Calculated properties

crystal & space group & theory & result \\
\hline
Ge4Sn2S4TeSe & Cm & DFT (PBEsol) & cell volume per atom 22.4 Å³/atom \\
TiNb$_{5}$N$_{6}$ & R32, no. 155 & DFT (PBEsol) & DOS near E$_{F}$ (about ±0.4 eV) 0.324 states/eV per atom; G$_{VRH}$ 208.9 GPa; Hill-averaged Young's modulus 516.4 GPa; elastic stiffness c11 568.5 GPa; elastic stiffness c12 225.6 GPa; elastic stiffness c13 138.5 GPa \\